DFT results

| formula | system | method | remark | result |
|---|---|---|---|---|
| Br atom transfer from adsorbed NbBr<sub>3</sub> to the Si-terminated NbSi<sub>2</sub>(10-12) surface, leaving NbBr<sub>2</sub>* | - | harmonic transition-state theory on r2SCAN+rVV10//rev-vdW-DF2 | the same calculation in rev-vdW-DF2 missed its lab check on barriers; the surface itself rearranges | log10 of the forward rate constant in s⁻¹ (200 °C) 6.9; log10 of the forward rate constant in s⁻¹ (300 °C) 7.9; log10 of the forward rate constant in s⁻¹ (400 °C) 8.6; log10 of the backward rate constant in s⁻¹ (300 °C, per site at unit coverages) 8.1 |
| reaction MoH2Cp2* → MoH2(cyclo[CCHCHCHCH])(Cp)* + H* on Mo(110) precovered with 1.1 (Cp) per nm² | 1.75 nm² cell | harmonic transition-state theory on optB88-vdW//rev-vdW-DF2 | the same calculation in rev-vdW-DF2 missed its lab check on clean surfaces' barriers; it may split as it lands; may be too fast, as any rise to the separated fragments isn't counted | log10 of the forward rate constant in s⁻¹ (200 °C) 4.0; log10 of the forward rate constant in s⁻¹ (300 °C) 5.6; log10 of the forward rate constant in s⁻¹ (400 °C) 6.8 |
| CH<sub>3</sub>NC* + O* -> CH<sub>2</sub>NC* + OH* on Co (0001) | - | harmonic transition-state theory on rev-vdW-DF2 | this method missed its lab check on barriers | log10 of the forward rate constant in s⁻¹ (200 °C, per site at unit coverages) 0.6; log10 of the forward rate constant in s⁻¹ (300 °C, per site at unit coverages) 2.4; log10 of the forward rate constant in s⁻¹ (400 °C, per site at unit coverages) 3.7; log10 of the backward rate constant in s⁻¹ (300 °C, per site at unit coverages) 8.9 |
| the reaction cyclo[C(CHC)CCCHCH]* → CCHCHC(C)CHC* on Ru(0001) | - | harmonic transition-state theory on RPBE//rev-vdW-DF2 | - | log10 of the forward rate constant in s⁻¹ (200 °C) 12.8; log10 of the forward rate constant in s⁻¹ (300 °C) 13.1; log10 of the forward rate constant in s⁻¹ (400 °C) 13.1; log10 of the backward rate constant in s⁻¹ (300 °C) 5.6 |
| surface step RhO(acac)* → RhO* + acac* on the Rh(211) surface | acac: acetylacetonate | harmonic transition-state theory on r2SCAN+rVV10//rev-vdW-DF2 | the same calculation in rev-vdW-DF2 missed its lab check on barriers; the slab's lower magnetic state isn't used | log10 of the forward rate constant in s⁻¹ (200 °C) 8.7; log10 of the forward rate constant in s⁻¹ (300 °C) 9.2; log10 of the forward rate constant in s⁻¹ (400 °C) 9.6; log10 of the backward rate constant in s⁻¹ (300 °C, per site at unit coverages) 8.1 |
| surface step MoCl<sub>4</sub>* + H* ⟶ MoCl<sub>3</sub>* + HCl* on Mo<sub>3</sub>Si(110) terminated by Si | - | harmonic transition-state theory on rev-vdW-DF2 | this method missed its lab check on barriers; the saddle is only one stage's, and another may be higher; DFT didn't follow the whole path | log10 of the forward rate constant in s⁻¹ (200 °C, per site at unit coverages) 4.6; log10 of the forward rate constant in s⁻¹ (300 °C, per site at unit coverages) 6.2; log10 of the forward rate constant in s⁻¹ (400 °C, per site at unit coverages) 7.3; log10 of the backward rate constant in s⁻¹ (300 °C, per site at unit coverages) 7.9 |
| reaction Ir(CH2CHCHCH2)(Cp)* + O* → Ir(CH2CHCHCH2)* + cyclo[CH(O)CHCHCHCH]* on Ir(111) | - | harmonic transition-state theory on rev-vdW-DF2 | this method missed its lab check on barriers; the path may rise further; only an estimate, as no saddle converged | log10 of the forward rate constant in s⁻¹ (200 °C, per site at unit coverages) 3.1; log10 of the forward rate constant in s⁻¹ (300 °C, per site at unit coverages) 4.7; log10 of the forward rate constant in s⁻¹ (400 °C, per site at unit coverages) 5.9; log10 of the backward rate constant in s⁻¹ (300 °C, per site at unit coverages) -16.9 |
| reaction CN* → C* + N* on Si-terminated PtSi(011) (axes b < a < c) | - | harmonic transition-state theory on RPBE//rev-vdW-DF2 | the surface itself rearranges; a much lower path may exist | log10 of the forward rate constant in s⁻¹ (200 °C) -30.7; log10 of the forward rate constant in s⁻¹ (300 °C) -23.4; log10 of the forward rate constant in s⁻¹ (400 °C) -18.2; log10 of the backward rate constant in s⁻¹ (300 °C, per site at unit coverages) 2.8 |